Calculated properties

| Compound | Space group | Case | Functional | Remark | Result |
|---|---|---|---|---|---|
| hafnon (hafnium(IV) silicate) | - | Hf-site Mn, charge +2, spin 5/2, about Cs symmetry, nucleus: Si with 4 O at 1.60 to 1.66 Å, 2.64 Å from the atom with the most spin | HSE06 | - | local spin population from Voronoi analysis 0.004 electrons; site-projected net spin of s character (PAW sphere) 0.002 electrons; PAW-sphere p spin population of the atom 0.003 electrons; d contribution to the site's PAW-sphere spin magnetisation 0.001 electrons |
| 4H-carborundum | - | complex formed by C-site S and a N interstitial, 4H polytype, charge 0, spin 1/2, on the hexagonal site of C, about C1 symmetry, nucleus: Si with 3 C at 1.84 to 1.88 Å, 1 S at 2.14 Å and 1 Si at 2.63 Å, with the most spin | DD-PBE0 on HSE06 geometries | this charge is never the stable one | local spin population from Voronoi analysis 0.238 electrons |
| alpha-Al2O3 | R-3c | C on Al's site next to La on Al's site, charge +2, spin 1/2, about C1 symmetry, nucleus: Al with 6 O at 1.84 to 1.97 Å, 3.75 Å from the atom with the most spin | DD-PBE0 on HSE06 geometries | - | local spin population from Voronoi analysis 0.014 electrons |
| c-elemental silicon | - | complex formed by Au at a substitutional site and a Li interstitial, charge 0, spin 1, about C3v symmetry, nucleus: Si with 4 Si at 2.33 to 2.35 Å, 6.11 Å from the atom with the most spin, mean of 3 alike | r2SCAN on HSE06 geometries | the ground state is unsure | local spin population from Voronoi analysis 0.023 electrons |